DFT (r2SCAN) predicts that an N dangling bond (backed by two Si and one Ga) near the interface of Si3N4 on the polar faces of GaN (1.3 Å into the amorphous Si3N4 from interface 1, the Ga face, (0001), of GaN against Si3N4, total charge +1, reaction: N-H + H on an anion → bare N + H2) (remark: one path at one site in one model; a lower spin state wasn't relaxed; not checked against measurements) has a reaction energy, ΔE of 4.36 eV. hybrid DFT (HSE06) predicts that regular network Ga-O bond near the interface of a-InGaZnO4 with an a-Al2O3 overlayer (2.3 Å into the amorphous InGaZnO4 from interface 1, total charge 0, reaction: among the atoms of Ga-O + H2, a step that breaks Ga-O, In-O, In-O, In-O, Zn-O, Zn-O, Zn-O, O-Al and H-H and forms In-O, In-O, Zn-O, Zn-H, Zn-O, O-H and O-Al) (remark: one path at one site in one model; may include a change elsewhere in the stack; not checked against measurements) has a reaction energy, ΔE of 0.53 eV.